First-principles data

r2SCAN on HSE06 geometries run on monoclinic ZrO2 (P21/c), Cl on O's site, charge 0, spin 1/2, on the O site with 3 Zr at a mean 2.09 Å, about C1 symmetry finished: summed spin population Σρ(Cl) = 0.01 electrons, summed spin population Σρ(O) = 0.28 electrons, summed spin population Σρ(Zr) = 0.70 electrons
DFT-HSE06 run on diamond cubic silicon (Fd-3m), S_Si-Clᵢ pair, charge 0, spin 1/2, about Cs symmetry finished: summed spin population Σρ(Cl) = 0.03 electrons, summed spin population Σρ(S) = 0.02 electrons, summed spin population Σρ(Si) = 0.95 electrons